Calculated properties

Formula & Case & Functional & Remark & Result \\
\hline
H-Si(110) surface with each top Si atom singly terminated & etch step (*Si)Si(OH)3 + H2O2(g) → *Si(OH) + Si(OH)4(g) (H2O2 breaking the last Si-Si back bond; once the site has reacted with 2 H2O), lateral cell size: 1.25 nm² & HSE06-D3(BJ)//r²SCAN+rVV10 & not checked against measurements & binding energy of the reactant to the surface (negative if bound) -0.51 eV \\
SiO$_{2}$(0001) (α-quartz, bare, siloxane termination) & reaction SiH(NMe2)3 → SiH(NMe2)2* + NMe2* (dissociative adsorption), computational cell spanning 1.44 nm^2 & HSE06-D3(BJ)//r²SCAN+rVV10 & not checked against measurements & initial-state adsorption energy ΔE$_{ads}$ (negative if energetically favourable) -0.63 eV \\
Ge(100)(2×1) with two H atoms per dimer (one on each Ge) & etch step (*Ge)2Ge(OH)2 + H2O(g) → (*Ge)Ge(OH)3 + *GeH (H2O breaking the Ge-Ge back bond; once the site has reacted with 1 H2O), lateral cell size: 1.28 nm² & HSE06-D3(BJ)//r²SCAN+rVV10 with a ωB97M-V cluster correction & not checked against measurements & binding energy of the reactant to the surface (negative if bound) -0.46 eV; relative energy of the product (separated reactants = 0) 0.16 eV \\
β-Si$_{3}$N$_{4}$(0001) surface with 6.0 NH$_{2}$ groups and 6.0 NH groups per nm² & etch step (*N)2(*NH)Si(SH) + HCl(g) → (*N)2(*NH)SiCl + H2S(g) (HCl replacing SH), lateral cell size: 1.50 nm² & HSE06-D3(BJ)//r²SCAN+rVV10 with a ωB97M-V cluster correction & not checked against measurements; a proton is already shared or passed in the adsorbed state & binding energy of the reactant to the surface (negative if bound) -0.88 eV \\